Calculated properties

formula & case & theory & remark & thermochemical threshold at 0 K [eV] \\
\hline
gas-phase dissociative ionization e⁻ + InEt(hmds) → In(hmds) + C2H5⁺ + 2 e⁻ & hmds: bis(trimethylsilyl)amido & r2SCAN-D4//ωB97X-D3(BJ) & not checked against measurements & 8.78 \\